Calculated properties

YMoC2 (Pnma), (100) facet
functional: r2SCAN
surface formation energy: 2.1 J m⁻²

Mg3V2O8 (Cmce), (110) facet
functional: r2SCAN
surface formation energy: 1.0 J m⁻²

YPt2Zn4 (P42/mnm), (211) surface
functional: r2SCAN
surface formation energy: 1.2 J m⁻²

LiAgF3 (Cmmm), (131) facet
functional: r2SCAN
remark: may be polar
surface formation energy: 0.4 J m⁻²

KAgSe2 (Pmmm), (120) facet
functional: r²SCAN+rVV10
surface formation energy: 0.3 J m⁻²

Si2(CN2)N2 (Aea2), (011) facet
functional: r²SCAN+rVV10
remark: may be polar
surface formation energy: 1.9 J m⁻²

CaSiTeO6 (P312), (2-1-12) surface
functional: r2SCAN
surface formation energy: 1.2 J m⁻²

rock-salt GaP (Fm-3m), (331) surface
functional: r2SCAN
remark: perhaps lowered by a distortion
surface formation energy: 0.2 J m⁻²
experimental value: GaP (F-43m): surface energy = 0.94 J/m² ((110) face, fracture energy, fracture experiments)